[DFT-PBEsol] InAlN2 (P3m1): calculated band gap = 0.28 eV [experiment: Al0.5In0.5N (alloy, wurtzite, P63mc): optical gap = 2.56 eV (film, sputtered on sapphire, degenerate n-type 10^20-10^21 cm-3, Burstein-Moss shifted)]